Computed values

[r²SCAN+rVV10] initially adsorbate-free monoclinic HfO₂(001) (restructured, HF uptake of 2.8 molecules nm⁻²), 1.05 nm² cell (remark: a rebuilt layer, which a real surface needn't reach; from a provisional projection): arithmetic mean of the F-Hf ICOHP over added F atoms bonded to 2 Hf = -3.75 eV, mean fluorine–hafnium bond order (ICOBI) for added fluorine bound to 2 Hf = 0.38